Calculated properties

Task: estimate the MACE-MPA-0 (machine-learned potential) result for Li_V (12-fold site) in V₅Se₄ in I4/m, #87 (substitution level 1/15).
Answer: substitution energy 0.8 eV

Q: What does r2SCAN meta-GGA give for Al_Ir in Ca₄IrO₆ in R-3c, #167 (substitution level 1/4)?
A: The substitution energy is -5.6 eV.

Task: estimate the r2SCAN meta-GGA result for Y_La in LaRuPdSi₂ in I-4m2, #119 (substitution level 1/9).
Answer: substitution energy -0.2 eV

Task: estimate the r2SCAN meta-GGA result for Mo_V in Nb₂VAu₂ in I4/mmm, #139 (substitution level 1/5).
Answer: substitution energy -0.2 eV

Q: What does r2SCAN+SOC give for In_Bi in La₄Bi₂AsN₂ in C2/m, #12 (substitution level 1/6) (remark: doubtful: it includes the strain energy of another functional's geometry)?
A: The substitution energy is 0.7 eV.

Task: estimate the DFT (PBEsol) result for P substituting for S (site 1 of 3) in WSn3S5Se3 in Cm (1 in 10).
Answer: substitution energy 1.5 eV

Q: What does DFT (PBEsol) give for Te_S (next to 6 Mg) in MgPbSSe in P-6m2, #187 (substitution level 1/8)?
A: The substitution energy is 1.0 eV.

Q: What does r2SCAN meta-GGA give for Ca_Yb (9-fold site) in Yb₅Ag₃ in Fmmm, #69 (substitution level 1/20) (remark: doubtful: it includes the strain energy of another functional's geometry)?
A: The substitution energy is 0.2 eV.

Q: What does optB88-vdW give for Sb substituting for Si (site 4 of 5) in Ta3Si5C8 in Pm (1 in 10) (remark: doubtful: it includes the strain energy of another functional's geometry)?
A: The substitution energy is 2.4 eV.

Q: What does HSE06 hybrid DFT give for Nb substituting for Sn (site 1 of 3) in HfSn3O8 in Cm (1 in 9) (remark: doubtful: a missing or small moment may come from starting with too little spin, or none)?
A: The substitution energy is -1.9 eV.

Task: estimate the HSE06 hybrid DFT result for Pb_Ga (next to 4 Sb) in ordered Ga₀.₇₅Al₀.₂₅As₀.₂₅Sb₀.₇₅ in Pmm2, #25 (substitution level 1/12) (remark: doubtful: it includes the strain energy of another functional's geometry).
Answer: substitution energy 1.8 eV

Task: estimate the r2SCAN meta-GGA result for Au_Cu in Ir₄Cu in I4/m, #87 (substitution level 1/8).
Answer: substitution energy 1.1 eV